DFT results

| compound | symmetry | method | remark | energy of mixing from Zr3PbO8 and Hf3PbO8 in the I-42m structure [meV/atom] |
|---|---|---|---|---|
| Hf2ZrPbO8 | I-4 | SevenNet-l3i5 (machine-learned potential) | doubtful: the cell and its end members may not have kept one structure | -0.716 |